First-principles data

At the PBEsol level, Zr at the Σ3 (111)[1-10] symmetric tilt grain boundary in fcc Al (one solute atom per 0.83 nm²) (remark: the same calculation in r2SCAN missed its lab check; may depend on the cell's size) shows a segregation energy at the most stable site, relative to a substitutional site in bulk Al (negative = favorable segregation) of -0.12 eV.